Calculated properties

Calculations on the reaction [C2H3O2]* + Ru(acac)3 → acac* + [C2H3O2]Ru(acac)2 (Ru(acac)3 = tris(acetylacetonato)ruthenium) at a full inhibitor layer of acetic acid (bound by AcOH + OH* → C2H3O2* + H2O; 3.4 per nm²), less one molecule per cell, on amorphous SiO2 film surface with an areal OH density of 4.1/nm² (lateral cell area: 1.45 nm²) with HSE06-D3(BJ)//r2SCAN+rVV10 (remark: not checked against measurements; one patch of a glass that a learned potential made; the slab has a lower form) yield a TS energy relative to separated reactants of 1.19 eV, a reaction energy with the products still adsorbed, referenced to the separated reactants of 0.55 eV and a reaction energy from the separated reactants to the separated products of 1.04 eV.
Calculations on the etch step NF3(g) → F (on 1 Al) + NF2 (on 2 Al) (NF3 breaking its N-F bond) on uncovered Al(111) surface (lateral cell area of 1.10 nm²) with transition-state theory on r2SCAN+rVV10 (remark: not checked against measurements) yield a log10 of the pseudo-first-order rate constant in s⁻¹ per free site, from the gas at 1 Torr and 25 °C of 2.7, a log10 of the pseudo-first-order rate constant in s⁻¹ per free site, from the gas at 1 Torr and 250 °C of 3.1, a log10 of the pseudo-first-order rate constant in s⁻¹ per free site, from the gas at 1 Torr and 600 °C of 3.5 and a log10(k/s⁻¹) from the adsorbed state at 25 °C of 11.2.
With r2SCAN+rVV10, we obtain for Er-doped layered hexagonal GaN (4.17% of cation sites, layers held flat) (cell and ions relaxed to zero stress, single Ga46Er2N48 SQS cell) (remark: not checked against measurements) a relative energy with respect to the wurtzite phase of 455.2 meV per formula unit.
With LAK + Landauer transport, we obtain for the silicon-containing Σ = 7 (321)[-111] symmetrical tilt boundary in body-centred cubic Mo (substitutional at Mo site, 2.69 solute atoms/nm²) (remark: the same calculation in r2SCAN missed its lab check on pure metals' clean boundaries; the solute changed the boundary's structure; may not be converged) an excess specific resistance relative to the clean boundary of 0.378 fΩ m², an ASR (area-specific resistance) of 1.18 fΩ m², an average reflection probability R of 57.5 % and a Landauer conductance divided by cross-sectional area of 0.4871 ×10¹⁵ S/m².
Calculations on the reaction O-H* + AlMe2(OiPr) → O-AlMe(OiPr)* + CH4 (first ligand exchange) on OH-covered a-Ta2O5 with 4.7 OH nm⁻² (1.27 nm² slab cell) with r2SCAN+rVV10 (remark: one patch of a glass that a learned potential made; the saddle covers only part of the step) yield a Bader charge of the reacting H atom at the transition state of 0.48 e, a Bader charge of the reacting Al atom at the transition state of 2.49 e and a Bader charge of the reacting C atom at the transition state of -0.68 e.
Calculations on a boron interstitial in GaAs (gallium arsenide) (most stable configuration on the diffusion path) with HSE06 (remark: a rival form or path lies close; the same calculation in r2SCAN missed its lab check) yield a relaxation volume for q = -1, EF at the VBM of 12.6 Å³ and a defect relaxation volume in charge state -1 at EF = E_CBM of -6.2 Å³.
With ωB97M-V//ωB97X-D3(BJ), we obtain for gaseous CH2CH2P(O)(OH)2 (remark: not checked against measurements) an adiabatic electron affinity including structural rearrangement of the anion of 3.43 eV.
With ωB97M-V without VV10//ωB97X-D3(BJ), we obtain for gaseous GaMe(iPr) (name: isopropyl(methyl)gallium) a μ_tot of 0.51 D.